We ran HSE06 on copper substituting for silicon in 3C-SiC (3C polytype, charge -1, spin 1, about C3v symmetry, nucleus: Cu with 4 C at 1.99 to 2.02 Å, part of the defect and with the most spin) (remark: transition-metal guests' couplings missed their lab check; much of the isotropic part may be the PAW potential's error; the orbital term is left out, and may be large) and found that its principal ⁶³Cu hyperfine value (smallest in size) is -97.2 MHz, its principal ⁶³Cu hyperfine value (middle in size) is -97.2 MHz, its principal ⁶³Cu hyperfine value (largest in size) is -250 MHz and its core-polarization part of the isotropic ⁶³Cu hyperfine coupling is -63.9 MHz. We ran HSE06 on copper at an interstitial site next to indium substituting for hafnium in monoclinic HfO₂ (charge +1, spin 1/2, about C1 symmetry, nucleus: Cu with 4 O at 1.90 to 1.93 Å, 1 In at 2.51 Å and 1 Hf at 2.58 Å, part of the defect and with the most spin) (remark: transition-metal guests' couplings missed their lab check; much of the isotropic part may be the PAW potential's error; the orbital term is left out, and may be large) and found that its principal ⁶³Cu hyperfine value (smallest in size) is -100 MHz, its principal ⁶³Cu hyperfine value (middle in size) is -111 MHz, its principal ⁶³Cu hyperfine value (largest in size) is -889 MHz and its core-polarization part of the isotropic ⁶³Cu hyperfine coupling is -196 MHz.